With MACE-MPA-0 (machine-learned potential), we obtain for triclinic NaLiH8N6C6O8 (space group P1) (remark: doubtful: it includes the strain energy of another functional's geometry) an energy of mixing from NaH4N3C3O4 and LiH4N3C3O4 in the P-1 structure of 3.783 meV/atom.